* amorphous SiO2 with 4.1 OH per nm², Hf atom (in ClHf; bonded to Cl, and to 3 O of the surface) of the adsorbed product of the step O-H* + (O)2HfCl2* → (O)3HfCl* + HCl (earlier: HfCl4 binds at O-H and loses Cl as HCl, then the grafted group loses Cl as HCl to another O-H), coverage 0.69 per nm²: PBEsol ΔSCF on r²SCAN+rVV10 geometries (remark: its lab check passed, but had no case like this; one small patch, and a learned potential made the glass; the surface is metastable, as it has a lower form; its calibration, in a metal, may not carry over; the product may have lower forms; less sure for a transition metal in a compound) Hf 4f7/2 core ionization energy (relative to the vacuum level of the surface with no adsorbate, calibrated using one experimental peak) 22.86 eV
* gas-phase dissociation VCl3(OEt)⁻ → VCl3 + OEt⁻: ωB97M-V//ωB97X-D3(BJ) (remark: not checked against measurements) energy of dissociation at 0 K 5.00 eV
* bare Ru(0001) surface, ordered monolayer of the alkyne C6H10 (R-C≡CH → RCC* + ½ H2, R = butyl), packing density 3.97 molecules/nm², 1 per supercell: r²SCAN+rVV10 on rev-vdW-DF2 geometries (remark: this kind of calculation missed its lab check; such changes were mostly too negative) coating-induced work function change -1.29 eV
* Si3Ge (P-4m2) at a substitutional B doping level of 1.5×10²¹/cm³ (4.17% of Si positions), ordered alloy, periodic array of neutral dopants, site beside 4 Si, at the undoped r2SCAN lattice, site symmetry -42m, no spin-orbit coupling: LAK on r²SCAN geometries (remark: the same calculation in HSE06 missed its lab check; another form is close in energy, and other methods may prefer it) m*_h,opt 0.391 m_e, Drude plasma frequency 2.31 eV